Simulation summary

BaZr2CoNiBiSb2 (P3m1) / HSE06 / calculated direct gap E_g^dir 0.83 eV
tetragonal Y2ZnO2 (I4/mmm) / r²SCAN / formation enthalpy -2.57 eV per atom
orthorhombic Cs2HfWB2O9 (C2221) / HSE06, on the structure from r2SCAN, of the electrons alone, at long wavelengths / refractive index from the HSE06 hybrid functional 1.616 / HSE06 birefringence 0.023
monoclinic Ni2RhIr2 (C2/m) / r²SCAN (remark: the magnetic order is undecided) / maximum on-site magnetic moment 0.23 μB / μ_0M 0.00 T / abs((N_↑ − N_↓)/(N_↑ + N_↓)) at E_F 0.00 % / energy advantage of parallel spin alignment over the best alternative arrangement 0.0 meV per magnetic atom
cubic FeCo3 (Pm-3m) / r²SCAN / magnetic moment 2.04 Bohr magnetons per atom
Sm3Bi7 (Immm), (121) surface / r2SCAN+rVV10 / surface energy 0.80 J/m^2
rhombohedral Ba4PdAs2 (R-3m) / Boltzmann equation in r2SCAN+rVV10 (remark: without scattering by electrons; metallic, and in good metals electrons carry most of the heat; the lattice part leaves out scattering by electrons, so may be too high) / lattice thermal conductivity anisotropy ratio κ_max/κ_min at 300 K (BTE, r2SCAN) 1.08 / smallest principal value of the lattice thermal conductivity tensor at 300 K from the Boltzmann transport equation with r²SCAN 1.01 W m⁻¹ K⁻¹ / isotropic average of the lattice thermal conductivity tensor at 300 K (Boltzmann transport, r2SCAN meta-GGA) 1.06 W m⁻¹ K⁻¹
orthorhombic PdRe2O8 (C2221) / G0W0 with the Bethe-Salpeter equation (from r2SCAN) / calculated G0W0+BSE optical gap 1.86 eV / lowest zero-momentum exciton energy E_X (G0W0/BSE) 1.88 eV / binding energy of the lowest-lying singlet exciton with one-shot GW energies 1.29 eV